Calculated properties

- thermal ALD of TiSi2 on Si/Ti-terminated C54-TiSi2(131) (axes a < b < c) from TiBr4, then SiCl4, then H2, doses: 10 Pa for 2 s then 100 Pa for 10 s then 100 Pa for 10 s, with 5 s purges: a mean-field microkinetic model on r2SCAN+rVV10//rev-vdW-DF2 (worse than guessing on published processes) (remark: this model missed its lab check; some by-products' volatility is assumed; etching; that may be false, as this functional puts deposition too far uphill; etching may be this functional's error) net growth per cycle (GPC) of Si at 400 °C -0.43 atoms/nm², net growth per cycle (GPC) of Ti at 400 °C -0.21 atoms/nm²